Formula; Symmetry; Case; Functional; Remark; Result; expt.
TiO2; P6222; -; LDA; -; formation energy per atom -3.18 eV atom⁻¹; TiO2 (phase not stated): formation enthalpy -944 kJ/mol (298 K)
CrTi3TaC5; R3m; Cr-site W (WCr), 1 out of 4; PBEsol; -; "unit-cell parameter a 3.050 Å; lattice parameter c 36.95 Å; average distance from the dopant site to its 6 nearest neighbors 2.131 Å; relative change in mean atomic volume 1.190 %"; -
NbW2MoS8; Pm; sheet, 2 layers; r²SCAN; -; vacuum work function 6.00 eV; -
D019 WCo3; -; Co-site Mo (MoCo), 1 out of 18; HISS; doubtful: the cells may be in different spin or electronic states, so their differences needn't come from the stated change; "DOS within ~0.4 eV of EF 0.413 states/eV per atom; spin polarization P close to the Fermi level 12.15 %"; -
Hg4Mg6S2TeSe7; Pm; -; r²SCAN; -; "volumetric mass density 5.137 g/cm^3; average distance from each atom to its closest neighbor 2.570 Å; unit-cell parameter a 7.381 Å; cell parameter along the b axis 4.274 Å; lattice parameter c 17.52 Å; lattice parameter β (conventional cell) 97.99 degrees"; -
VMnGa; I4mm; neutral antisite vanadium on the Ga sublattice, supercell of 27 atoms; mBEEF; -; DOS within ~0.4 eV of EF 0.662 states/eV per atom; -
LaAu3Al3; Pmmn; -; r²SCAN; -; DOS within ~0.4 eV of EF 0.388 states/eV per atom; -
LiZrPtGa; F-43m; neutral missing Zr atom (VZr), pure-element reservoirs, 32-atom supercell; PBEsol; -; E_f 2.15 eV; -